With DFT-PBEsol, we obtain for grain boundary diffusion of S along the Σ3(112)[1-10] symmetric tilt boundary of fcc Ir (remark: the same calculation in r2SCAN missed its lab check) an energy of the segregated solute minus that at its most stable site in bulk Ir of -1.12 eV.
With r²SCAN ΔSCF on r²SCAN+rVV10 geometries, we obtain for an Al atom (bonded to 3 Cl, and to 2 N and Ga of the surface) of intact adsorbed AlCl3 on clean GaN(10-10) (θ = 1.01 nm⁻²) (remark: its lab check passed, but had no case like this; its calibration, in a metal, may not carry over; at best metastable, as a reacted form is lower) an Al 2p3/2 binding energy (referenced to the vacuum level of the adsorbate-free surface, calibrated to one measured line) of 80.10 eV.
With dielectric-dependent r²SCAN hybrid on r²SCAN geometries, we obtain for Te substituting for Sb at the Sb core of a 90° Shockley partial in cubic aluminum antimonide (space group F-43m, #216) (Burgers vector 1/6⟨112⟩, line along ⟨110⟩, glide plane (111), core structure: glide set, with the double-period reconstruction, one defect per 17.5 Å of line) (remark: the same calculation in r2SCAN missed its lab check in Si; the core shifts or is rebuilt, so it depends on the defects' spacing; includes the potential of a charged line, which depends on the cell) a dislocation binding energy with the Fermi level at the middle of the band gap, positive if attractive, defect charge +1 in the bulk and -2 at the dislocation core of 1.09 eV.
Calculations on vacancy-mediated zinc diffusion in trigonal tantalum hemicarbide (space group P-3m1, #164) (substitutional on the Ta site, paired with V_Ta) with optB86b-vdW on r²SCAN geometries (remark: not checked against measurements; activation energies built on it missed their lab check) yield an E_m in the (001) plane of 3.46 eV, an upper bound on the migration barrier for three-dimensional diffusion of 5.46 eV and a maximum saddle-point energy of the dopant-moving jumps, with the lowest dopant–vacancy pair as zero of 1.53 eV.
Calculations on the band of the Si-O stretch of OH bonded to Si (mixed with the bend of OH bonded to Si; motion of the slab's own bonds; 5 modes per cell) at the reacting site before the step O-SiMe3* + AlMe3 → O-AlMe2* + SiMe4 (earlier: SiMe3(NMe2) binds at O-H and loses NMe2 as HNMe2) on low-cristobalite SiO2(101) (single-silanol coverage: 4.9 nm⁻²) (slab model with a cell area of 1.6 nm²) with rev-vdW-DF2 yield a ⟨d⟩ of the stretching bonds of 1.644 Å.
With binary-encounter-Bethe (BEB) theory on G0W0 levels//ωB97X-D3(BJ), we obtain for gaseous Bi(OH) (name: hydroxobismuth) (remark: not checked against measurements) an electron-impact TICS at 8 eV of 0.000909 Å², an electron-impact TICS at 10 eV of 0.601 Å², an electron-impact TICS at 12 eV of 1.28 Å², an electron-impact TICS at 15 eV of 2.40 Å², an electron-impact TICS at 20 eV of 3.96 Å² and an electron-impact TICS at 30 eV of 5.86 Å².
With RPBE-D3//r²SCAN+rVV10, we obtain for MoO2Cl2 on Si(111) terminated by one F atom per surface Si atom (not dissociated, surface concentration 0.87E14 cm-2) (remark: not checked against measurements; an idealized termination) an adsorption energy, defined as E(adsorbate/surface) − E(surface) − E(free adsorbate) of -0.29 eV.
Calculations on a F_{O}-F_{O} pair in theta-alumina (defect charge +1, S = 1/2, O positions (3 × Al, d_avg = 1.83 Å) and (3 × Al, d_avg = 1.79 Å), ~C1 point symmetry) with PBEsol on HSE06 geometries (remark: this charge is never the stable one) yield a total net spin on aluminum atoms of 0.57 electrons, a total net spin on fluorine atoms of 0.17 electrons and a total net spin on oxygen atoms of 0.26 electrons.
Calculations on Mn_Ru at the Σ7 (321)[-111] STGB in CsCl-type RuAl (number of solute atoms per unit GB area = 3.0 nm⁻²) with PBEsol + Landauer transport (remark: the same calculation in r2SCAN missed its lab check on pure metals' clean boundaries; what a magnetic solute adds depends strongly on the functional; may not be converged) yield a specific resistance for spin-up electrons of 2.06 fΩ m² and a RA_↓ of 3.37 fΩ m².
Calculations on C on Si's site near the interface of Al2O3 on 4H-SiC(0001) (1.0 Å into the 4H-SiC from interface 1, the Si face, (0001), of 4H-SiC against Al2O3, at a site bonded to 3 C + 1 O) with HISS (remark: one site in one model; one charge is only metastable; includes a wider rearrangement of the stack; the same calculation in HSE06 missed its lab check) yield a Fermi level above the 4H-SiC VBM at which charge states 0 and -1 have equal formation energy of 3.99 eV.
With r²SCAN on HSE06 geometries, we obtain for Be on Al's site next to Si on Al's site in wurtzite AlN (space group P63mc) (charge +1, spin 1/2, about Cs symmetry, nucleus: Al with 4 N at 1.87 to 1.90 Å, 1.89 Å from the atom with the most spin, mean of 2 alike) (remark: the isotropic part lacks core polarization) a ²⁷Al Fermi contact coupling A_iso of -27.2 MHz and a ²⁷Al anisotropic hyperfine constant b (A∥ = a + 2b) of 0.74 MHz.
With a mean-field microkinetic model on optB88-vdW//rev-vdW-DF2 (worse than guessing on published processes), we obtain for thermal ALD of Ni on Ni(111) from NiCp(NO), then HI, then H2 (doses: 10 Pa for 2 s then 100 Pa for 10 s then 100 Pa for 10 s, with 5 s purges) (remark: this model missed its lab check; the model has no sink for the precursor's carbon, so any that stays limits growth; etching; that may be false, as this functional puts deposition too far uphill) a net growth per cycle of nickel at a deposition temperature of 400 °C of -9.5 atoms/nm².